Simulation summary

C (space group Fd-3m), interstitial Au, with the pure elements as reservoirs; rev-vdW-DF2 with HSE06 band edges (remark: a lower state may be missing; not converged with the cell's size; the guest may have taken a host atom's site; not checked against measurements); defect formation energy with EF halfway between the VBM and CBM 23.32 eV; stable charge state q at midgap EF 1 e